DFT results

monoclinic Ga$_{3}$SiCN$_{3}$ (Pm) by r2SCAN+rVV10 → net spin moment 0.00 μB per atom
trigonal intermetallic Rh$_{2}$Ag (P$\bar{3}$m1) by r2SCAN with the coupling to phonons → electronic heat capacity coefficient calculated with r2SCAN, after any correction for spin-orbit interaction 9.25 mJ/(mol K²)
monoclinic CuInVO$_{5}$ (copper indium vanadium oxide) (P2$_{1}$/c) by Boltzmann equation in r2SCAN+U → wave-like tunneling fraction of the lattice thermal conductivity at 300 K from the Boltzmann transport equation with r2SCAN+U 15.58 %, mean relative phonon linewidth at 300 K (BTE, r2SCAN+U) 2.34 %
3R-CuLaO$_{2}$ by r²SCAN → shear elastic modulus 27 GPa, Young's modulus 75 GPa
orthorhombic Rb$_{2}$PbO$_{3}$ (rubidium lead oxide) (Cmc2$_{1}$) by Boltzmann equation in r2SCAN → ratio of coherence conductivity κ$_{c}$ to total lattice thermal conductivity κ$_{L}$ at 300 K (BTE with the r2SCAN functional) 19.89 %, ratio of largest to smallest principal lattice thermal conductivity at 300 K from the phonon Boltzmann equation at the r²SCAN level 1.90, lowest principal lattice thermal conductivity at 300 K from the phonon Boltzmann equation with r2SCAN force constants 0.88 W/m-K, average phonon linewidth-to-frequency ratio at 300 K from the Boltzmann transport equation with r2SCAN 6.98 %, orientationally averaged κ$_{lat}$ at 300 K from r2SCAN 1.2 W/m-K
Ba3O (P63/mcm) by r²SCAN → compression modulus 16 GPa
La5Os2O12 (C2/m) by HSE06 → enthalpy of formation -2.72 eV per atom
Nd3Ga5SiO14 (P3) by r²SCAN → lattice thermal conductivity along the most conductive direction at 300 K (BTE, r2SCAN) 1.33 W/m-K
Al2CTe (I-42d) by G0W0 with the Wannier-Mott model (from r2SCAN) (remark: with the binding by the Wannier-Mott model) → theoretical optical energy gap from BSE on top of G0W0 1.68 eV
monoclinic ordered Ag$_{2}$Te$_{0.5}$Se$_{2.5}$ (100) (Pm) by r2SCAN+rVV10 → specific surface energy 0.45 J m⁻²
Ho4PdZn3 (P4/mmm) by r²SCAN (remark: 4f levels left out) → theoretical E$_{g}$ 0.00 eV
orthorhombic intermetallic YFe$_{2}$Al$_{10}$ (Cmcm) by r²SCAN → net spin moment 0.00 μB per atom
monoclinic BeSiBiP (Cc) by G0W0 with spin-orbit coupling → theoretical E$_{g}$ 0.88 eV
hexagonal Ir$_{3}$Sc$_{3}$Ge$_{2}$B (P$\bar{6}$2m) by the Boltzmann equation for a metal (on r2SCAN's electron-phonon coupling, with PBEsol's spin-orbit correction) → electron mean free path λ at 300 K (r2SCAN, with any SOC correction) 4.4 nm, phonon contribution to the electrical resistivity at 300 K at the r2SCAN level, with any spin-orbit coupling (SOC) correction included 30.39 μΩ-cm, electrical resistivity of a square nanowire 8 nm wide at 300 K (r2SCAN, with any SOC correction) 12.3 μΩ-cm, r2SCAN Drude scattering time τ of electrons at 300 K, including any SOC correction 7.0 fs, ratio of the resistivity along the least conductive direction to that along the most conductive 21.23, e-ph-limited resistivity at 300 K, minimised over current direction 11.09 μΩ-cm
orthorhombic NaTlS$_{2}$ (sodium thallium sulfide) (Pna2$_{1}$) by r2SCANh → enthalpy of formation -0.71 eV per atom
monoclinic RbBi$_{4}$Se$_{7}$ (rubidium bismuth selenide) (C2/m) by r2SCAN+rVV10 → lattice thermal conductivity along the a axis at 300 K from the Boltzmann transport equation with r2SCAN 0.44 W/m-K, phonon thermal conductivity along b at 300 K from r²SCAN Boltzmann transport calculations 1.17 W/m-K, lattice thermal conductivity κ$_{L}$ in the c direction at 300 K from the phonon BTE with the r2SCAN functional 0.49 W/m-K, phonon mean free path at 50% cumulative lattice thermal conductivity at 300 K (BTE, r2SCAN) 12.4 nm, Tr(κ$_{L}$)/3 of the isotopically pure material at 300 K (BTE, r2SCAN functional) 0.69 W/m-K, four-phonon scattering fraction for heat-carrying modes at 300 K from the Boltzmann transport equation with r2SCAN 9.8 %